crystal & symmetry & case & functional & remark & result & lab value \\
\hline
GaB5N4P2 & P-6m2 & - & MS-B86bl & doubtful & electron effective mass 0.41 m_e & - \\
In2GaTeSe2 & Cm & - & r2SCAN+D3(BJ) & - & hole mass (harmonic mean over directions) 0.222 m_e & - \\
rhombohedral Al2B3P4As & R3m & - & SevenNet-l3i5 (machine-learned potential) & - & lowest optical phonon at the zone centre (negative if imaginary) 71.21 cm⁻¹ & - \\
rhombohedral LuAlH6 & R-3m & at 6 GPa & r2SCAN+D4 & - & volume 7 Å³/atom & - \\
NpSO5 & - & atomically thin sheet, +2.4% biaxial strain in its plane & HISS & - & calculated band gap 4.1 eV & - \\
hexagonal ZrIrSn & P-62m & - & DFT (r2SCAN) & - & formation energy -0.8 eV/atom & - \\
hexagonal Mg2Sc2O5 & P63/mmc & - & MS2 & doubtful: it includes the strain energy of another functional's geometry & formation energy -3.2 eV/atom & - \\
rhombohedral CdZnSeTe & R3m & - & SG4 & without LO-TO splitting & highest zone-center phonon 184 cm-1 & - \\
rutile NiF2 & - & - & DFT (r2SCAN) & - & largest spin moment on one atom 1.739 μB & ordered moment = 2 μB (rutile, for Ni) \\
TiAu6Sn & C2/m & - & PET-OMAD-S (machine-learned potential) & - & bulk modulus 128 GPa & - \\
monoclinic Co6Cu3AlIn2 & C2/m & - & DFT (r2SCAN) & doubtful & formation energy 0.1 eV/atom & - \\
GaAl3BAs5 & R3m & R3m order with 29% unlike pairs & hybrid DFT (HSE06) & - & volume 21 Å³/atom & - \\